Calculated properties

* Hf1 Si4 Ta4 V1 [P4/m, #83]: MACE-MPA-0 (machine-learned potential) bulk modulus K 200 GPa
* Al2 S2 Se2 Sr1 [Cccm, #66]: GGA-PBEsol bulk modulus K 38 GPa